Within TASK, the nitrogen vacancy with an added oxygen atom near the interface of Si3N4 deposited on the polar faces of Al0.25Ga0.75N (3.9 Å into the Al0.25Ga0.75N from interface 1, the metal face, (0001), of Al0.25Ga0.75N against Si3N4) (remark: one site in one model; a metastable level in HSE06; the same calculation in HSE06 missed its lab check) is found to have a transition level above valence band of Al0.25Ga0.75N (+1/0) of 3.67 eV and a transition level above valence band of Al0.25Ga0.75N (0/-1) of 3.55 eV.

Within r2SCAN, an ordered alloy formed by replacing 1 out of every 16 Mo atoms with Cr in Mo (No. 229) (neutral Mo15Cr cell of symmetry Pm-3m, in tension along [100], other stresses relaxed) (remark: run without spin, though a magnetic state lies lower at the highest stress) is found to have a volume change (at 1% tensile strain) of 0.5 %, a volume change (at 2.5% tensile strain) of 1.3 %, a volume change (at 5% tensile strain) of 2.6 %, a volume change (at 7.5% tensile strain) of 3.7 %, a volume change (at 10% tensile strain) of 4.7 % and a volume change (at 11.2% tensile strain) of 5.0 %.

acidic Zn–S hydrolysis (cluster: Zn(OH)(H2O)2-SH, model for: ZnS, etchant: aq. H3O⁺) (3 further explicit waters, etchant at 1 mol/L, hydrolysis) was studied in ωB97M-V/C-PCM//B3LYP-D4 (remark: this method missed its lab check; the metal has fewer neighbors than in many solids, so may react far more easily than its film; the metal may hold too few waters; ωB97M-V's barriers on metals are below measured ones), where its Gibbs energy barrier at 25 °C (largest rise from the reactants or any minimum reached first) equals 57.3 kJ/mol and its log10 of the Eyring rate per bond in s⁻¹ (25 °C, 1 mol/L of etchant) equals 2.8.

Within PBEsol on HSE06 geometries, Sn at the Hf position paired with interstitial O (Sn_Hf–O_i) in m-HfO2 (charge -1, spin 1/2, about C1 symmetry, nucleus: O with 3 Hf at 2.04 to 2.10 Å, 4.45 Å from the atom with the most spin) (remark: this charge is never the stable one) is found to have an isotropic ¹⁷O hyperfine coupling a of -4.70 MHz, an axial ¹⁷O hyperfine coupling b (A∥ = a + 2b) of -4.29 MHz, a quadrupole coupling eQVzz/h of ¹⁷O of -0.58 MHz and a net spin on the atom (in its Voronoi cell) of 0.026 electrons.

N at the O position (N_O) in ZrSiO4 (No. 141) (charge +2, spin 1/2, about C1 symmetry, nucleus: Si with 4 O at 1.60 to 1.78 Å, 2.58 Å from the atom with the most spin) was studied in r²SCAN on HSE06 geometries (remark: a lower, rearranged state exists; the isotropic part lacks core polarization), where its isotropic ²⁹Si hyperfine coupling a equals -26.2 MHz and its axial ²⁹Si hyperfine coupling b (A∥ = a + 2b) equals -3.54 MHz.

Hf at the Si position paired with P at the Si position (Hf_Si–P_Si) in beta-Si3N4 (No. 176) (charge 0, spin 1/2, about C1 symmetry, nucleus: N with 1 P at 1.57 Å, 1 Si at 1.72 Å and 1 Hf at 2.04 Å, 2.04 Å from the atom with the most spin) was studied in r²SCAN on HSE06 geometries (remark: this charge is never the stable one), where its quadrupole coupling eQVzz/h of ¹⁴N equals 2.48 MHz and its net spin on the atom (in its Voronoi cell) equals 0.054 electrons.

Os at the Al position (Os_Al) in α-Al2O3 (charge -2, spin 1/2, about C1 symmetry, nucleus: Os with 6 O at 2.08 to 2.39 Å, part of the defect and with the most spin) was studied in r²SCAN on HSE06 geometries (remark: this charge is never the stable one), where its net spin on the atom (in its Voronoi cell) equals 0.666 electrons.

Within r²SCAN+rVV10, the reaction Al-O + HCl → Al-Cl + H-O of one molecule with one Al-O bond in a-HfAl2O5 (at one 1.8 Å bond picked as typical, with the attacked Al bonded to 5 O, and the leaving O to 2 Al and 1 Hf at angles of 101° and 103° to the bond, before the molecule comes) (remark: a learned potential made the glass) is found to have a Bader charge of the attacked Al of 2.49 e and a Bader charge of the leaving O of -1.54 e.

Within r²SCAN+rVV10, P42/nmc-phase Hf0.5Zr0.5O2 whose cation sites are 12.5% La and whose anion sites are 6.25% F (stress-free, one quasi-random Hf14Zr14La4O60F4 cell) (remark: the tetragonal cell is distorted, and is tetragonal only on average) is found to have a density of 7.917 g/cm³ and an effective polar phonon frequency of 246 cm-1.

Within HSE06, Ta adatom on free-standing monolayer 2H-WS2 is found to have a highest stable charge of 1 e and a lowest stable charge of -1 e.

Within optB88-vdW//rev-vdW-DF2, Co(CH2CHCH2)(CO)3* → Co(CO)3* + CH2CHCH2* on CoSi2(111) with Si termination and a N(CH3)2 precoverage of 2.7 per nm² (1.49 nm² cell) (remark: the same calculation in rev-vdW-DF2 missed its lab check on clean surfaces' barriers; the path may rise further; a lower path may have been missed; only an estimate, as no saddle converged) is found to have an activation barrier from the adsorbed reactant of 0.96 eV and an energy of the transition state relative to the gas-phase reactant of 0.03 eV.

Pt at the N position (Pt_N) in TaN (No. 187) was studied in PBEsol on r²SCAN geometries (remark: not checked against measurements), where its solution energy (against bulk Pt and N2) equals 10.20 eV.